1. scandium tantalate (ScTaO₄) (I4₁md, no. 109): r²SCAN, of the electrons alone, at long wavelengths birefringence 0.079, refr. index 2.186